{"compound": "Na₂S₂O₇", "space_group": "P-1, no. 2", "system": "(001) facet", "method": "r²SCAN", "E_vac − E_VBM [eV]": 7.74}
{"compound": "Rb₄CrSe₄", "space_group": "P4₂/nmc, no. 137", "system": "(110) facet", "method": "r2SCAN+rVV10", "E_vac − E_VBM [eV]": 3.43}
{"compound": "NaBiS₂", "space_group": "R-3m, no. 166", "system": "(10-14) facet", "method": "r²SCAN", "E_vac − E_VBM [eV]": 4.99}
{"compound": "SiS", "space_group": "Cmcm, no. 63", "system": "(010) facet", "method": "r2SCAN+rVV10", "E_vac − E_VBM [eV]": 5.07}